First-principles data

Task: estimate the DFT (r2SCAN) result for the (110) surface of CuAl4 (space group I4/mmm) (6.0 Å film) (remark: doubtful).
Answer: density of states within about 0.2 eV of the Fermi energy 0.420 states/eV per atom

Task: estimate the DFT (r2SCAN) result for a (100) slab of tetragonal NiIr₃ (space group No. 139) (9.4 Å thin film).
Answer: density of states within about 0.2 eV of the Fermi energy 1.342 states/eV per atom